Calculated properties

A neutral Si vacancy in CsCl-type RuSi (Pm-3m) (32-atom cell, Si-rich) was studied in GGA-PBEsol, where its formation energy equals 1.61 eV.
A neutral Ti vacancy (next to 6 N) in Ti5CN4 (C2/m) (30-atom cell, from the pure elements) was studied in r²SCAN, where its formation energy equals 3.45 eV.
A neutral vacant Ge site in Mn3Ge (Pm-3m, no. 221) (32-atom supercell, Mn-rich conditions) was studied in SevenNet-l3i5 (machine-learned potential), where its formation energy equals 2.70 eV.
A neutral vacant Se site in a sheet of WSSe (36-atom supercell, elemental reference states) was studied in r²SCAN, where its formation energy equals 2.58 eV.